Calculated properties

Compound & Symmetry & Theory & Mean electron effective mass [electron masses] \\
\hline
anti-Ruddlesden-Popper Ca4Sb2O & I4/mmm & rSCAN & 0.24 \\